First-principles data

HfZr2S2Te3Se (Cm), ordered, space group Cm, 38% unlike pairs by HSE06+D3(BJ) (remark: doubtful: it includes the strain energy of another functional's geometry) => E_rel (reference: Cm ordering, 44% unlike pairs) -12.83 meV atom⁻¹